First-principles data

Task: estimate the r2SCAN+rVV10 result for an isolated Cu adatom on Al(111) with 25% Ti in the top layer (remark: the adatom is metastable, as it's lower once it enters or rearranges the surface; the added element's arrangement is assumed).
Answer: distance to the nearest Ti atom (at its lowest site) 2.45 Å, height above the clean surface's outermost atom (at its lowest site) 1.68 Å and magnitude of its Hirshfeld spin moment (at its lowest site) 0.00 μB